DFT results

monoclinic GeVMoO$_6$ in #7 was studied in r²SCAN+U, where its magnetic moment equals 0.00 μB per atom. Within r²SCAN, orthorhombic Ca$_4$Ni in #72 is found to have a magnetic moment of 0.01 μB per atom. Within r²SCAN+U, ZnMnAsO6 in P-31c is found to have a magnetic moment of 0.22 μB per atom. Within r²SCAN, hexagonal Ti$_4$AuSnC$_2$ in #187 is found to have a magnetic moment of 0.00 μB per atom. monoclinic MgMnP$_4$O$_{12}$ in #15 was studied in r²SCAN+U, where its magnetic moment equals 0.00 μB per atom. Within r²SCAN, orthorhombic V$_2$Zn in #69 is found to have a magnetic moment of 0.00 μB per atom. Within r²SCAN, monoclinic Ti$_6$FePd in #12 is found to have a magnetic moment of 0.00 μB per atom. orthorhombic Sc$_2$CoSi$_2$ in #55 was studied in r²SCAN, where its magnetic moment equals 0.00 μB per atom. Within r²SCAN, monoclinic Zn$_2$NpO$_2$(PO$_4$)$_2$ in #12 is found to have a magnetic moment of 0.07 μB per atom. rhombohedral RaAmO$_3$ in #167 was studied in r²SCAN, where its magnetic moment equals 0.00 μB per atom. rhombohedral Sc$_4$CoNi$_2$ in #166 was studied in r²SCAN, where its magnetic moment equals 0.00 μB per atom. Within r²SCAN+rVV10, rhombohedral BiPa$_3$S$_8$ in #166 is found to have a magnetic moment of 0.02 μB per atom. cubic Ti$_2$RuIr in #225 was studied in r²SCAN, where its magnetic moment equals 0.04 μB per atom. Sc6Ni2N in P21/c was studied in r²SCAN, where its magnetic moment equals 0.00 μB per atom. Within r²SCAN, Hf2ZrCo in P4/mmm is found to have a magnetic moment of 0.29 μB per atom. tetragonal NiPd$_2$Zn in #139 was studied in r²SCAN, where its magnetic moment equals 0.27 μB per atom. Within r²SCAN, cubic Co$_{21}$Sn$_2$B$_6$ in #225 is found to have a magnetic moment of 0.92 μB per atom. In the lab, Co21Sn2B6 (Fm-3m) shows a saturation moment per atom of 0.514 μB (tau (Cr23C6 type), per Co atom, extrapolated to 0 K and infinite field). orthorhombic Eu$_2$RhSbO$_7$ in #74 was studied in r²SCAN, where its magnetic moment equals 1.09 μB per atom. Within r²SCAN, La3YMg in C2/m is found to have a magnetic moment of 0.07 μB per atom. monoclinic CaFe$_3$Si$_2$O$_8$(OH) in #14 was studied in r²SCAN+U, where its magnetic moment equals 0.00 μB per atom. Within r²SCAN+U, trigonal AcNiRuO$_6$ in #149 is found to have a magnetic moment of 0.00 μB per atom. Within r²SCAN+U, monoclinic Ba$_3$Fe$_2$Ge$_4$O$_{14}$ in #5 is found to have a magnetic moment of 0.00 μB per atom. Within r²SCAN, ZrTaRu2 in Fm-3m is found to have a magnetic moment of 0.08 μB per atom. orthorhombic Ti$_{12}$GaAl$_3$ in #47 was studied in r²SCAN, where its magnetic moment equals 0.00 μB per atom.